DFT results

Cd3Zn3S2Se4 in Cm, monoclinic, Hg-on-Zn substitution (site 2 of 3), 1 in 9
functional: HSE06
substitution energy E_sub: 1.21 eV

LiSrBi (100) surface in P4/nmm, tetragonal, 7.2 Å film
functional: PBEsol+D3(BJ)
remark: doubtful: it includes the strain energy of another functional's geometry
surface energy: 1.04 J m⁻²

Ag5Hg4P8Cl5 in C2/m, neutral Ag vacancy (3-fold site), 44-atom cell, from the pure elements
functional: SevenNet-l3i5 (machine-learned potential)
E_form: 0.42 eV

Ga2SeTe2 in Cc, monoclinic, P-on-Se substitution, 1 in 6
functional: r2SCAN
lattice parameter a: 12.42 Å
unit-cell parameter b: 7.099 Å
c: 7.948 Å
mean distance between the dopant and its 2 nearest neighbours: 2.315 Å
volume change per atom: -0.548 %

SrAlSiH, thin (11-20)-oriented layer, about 8 Å thick, with Cl for the outermost H
functional: HISS
ionization potential: 4.71 eV

In7GaP2As6 in Pmm2, neutral As vacancy (site 3 of 4), 32-atom cell
functional: r2SCAN
theoretical largest gap near EF: 0.294 eV

Na4TlI5 in Immm, orthorhombic
functional: r2SCAN+SOC
remark: doubtful: it includes the strain energy of another functional's geometry
formation energy from the elements: -1.42 eV per atom

Li4Sc3InTe8 in C2/m, monoclinic
functional: HISS+SOC
remark: doubtful: it includes the strain energy of another functional's geometry
ΔE_mix vs. Pnnm LiScTe2 and Pnnm LiInTe2: 7.997 meV atom⁻¹

YScGa (100) surface in Pnma, orthorhombic, 7.6 Å film
functional: r2SCAN+SOC
surface energy: 1.37 J m⁻²

TaPd in P4/nmm, tetragonal, Ca-on-Pd substitution, 1 in 16
functional: r2SCAN
density of states within about 0.4 eV of the Fermi energy: 0.690 states/eV per atom

WMo2S3Se3 in P3m1
functional: DD-RSH-CAM
theoretical largest gap near EF: 1.331 eV
theoretical electronic gap between occupied and empty levels: 1.331 eV

Sc4Cu4Al4In3Sn in Immm
functional: MACE-MPA-0 (machine-learned potential)
bulk modulus B: 79 GPa

Y2Sc3InN6 in P2/m, neutral Sc-on-Y antisite, 24-atom cell, from the pure elements
functional: HSE06
remark: doubtful: it includes the strain energy of another functional's geometry
E_form: -0.52 eV

Au12CuIn3 in Amm2, neutral In-on-Au antisite (site 3 of 7), 32-atom cell, from the pure elements
functional: r2SCAN
E_form: -0.28 eV

LiCu3 in Pm-3m, cubic
functional: AM05
density of states within about 0.4 eV of the Fermi energy: 0.289 states/eV per atom

ordered BiSbS0.5Te2.5 in P2/m, monoclinic, 2D sheet, 1 layer
functional: TASK
theoretical smallest direct gap: 1.485 eV

Co2Sn3 in P63/mmc, (0001) surface, 6.3 Å film
functional: HISS
remark: doubtful: the k-mesh, or the interpolation on it, may be too coarse
work function: 4.23 eV

ordered Ga0.75Al0.25P0.25As0.75 in Pmm2, orthorhombic, Cd-on-Ga substitution (next to 3 As and 1 P), 1 in 12
functional: r2SCAN
remark: doubtful
substitution energy E_sub: 1.30 eV

BaGa4O7 in Pmn21, orthorhombic
functional: HSEsol
theoretical largest gap near EF: 4.631 eV
theoretical electronic gap between occupied and empty levels: 4.631 eV

Sr2SbBr in I41/amd, (101) surface, 11.6 Å film
functional: r2SCAN
conduction band minimum below the vacuum level: 1.45 eV

Hg7ZnSe3Te5 in Cm, neutral Hg vacancy (site 2 of 7), 48-atom cell, from the pure elements
functional: HSE06
E_form: 2.45 eV

Sc3Cu2Ga9 in Immm, orthorhombic
functional: PBEsol
density of states within about 0.4 eV of the Fermi energy: 0.340 states/eV per atom

Ag5Ga4 in I4/mmm
functional: GAM
remark: doubtful: it includes the strain energy of another functional's geometry
formation energy from the elements: -0.07 eV per atom

Ca3ZnAl3Ge2 in P-62m, hexagonal, neutral antisite Zn on the Ge sublattice, 27-atom cell, from the pure elements
functional: OFR2
remark: doubtful: it includes the strain energy of another functional's geometry
E_form: 0.97 eV

SnFBr in P21/m, monoclinic, 2D sheet, 2 layers
functional: HSE06
remark: doubtful: the cells may differ in a second way, such as a distortion that only some of them made, so their differences needn't come from the stated change
ionization potential: 6.07 eV

In3Ga3Se8 in R-3m, S substituting for Se (next to 2 Ga and 2 In), 1 in 16
functional: HSE06
substitution energy E_sub: -0.04 eV

Y3Pd2Al in P4/mmm
functional: SevenNet-l3i5 (machine-learned potential)
volume per atom: 22.5 Å³ per atom

TiTa4Nb5 (101) surface in P4/mmm, tetragonal, 9.6 Å film
functional: HSEsol+SOC
remark: doubtful: it includes the strain energy of another functional's geometry
surface energy: 2.63 J m⁻²

LaY4Se5 in R-3m, rhombohedral, neutral Y vacancy (site 1 of 2), 30-atom cell
functional: r2SCAN
density of states within about 0.4 eV of the Fermi energy: 0.443 states/eV per atom

Zr2AuAl2 in P4/mbm
functional: PET-OMat-S (machine-learned potential)
softest optical mode frequency at q = 0 (negative if unstable): 44.04 cm-1

HfAuN in R-3m, rhombohedral, Cu-on-Au substitution, 1 in 8
functional: r2SCAN+SOC
substitution energy E_sub: 1.09 eV

scheelite-type BaMoO4 in I41/a, Sb substituting for Mo, 1 in 8
functional: PBEsol
net spin magnetic moment per cell: 1 μB
largest local magnetic moment (spin contribution): 0.157 μB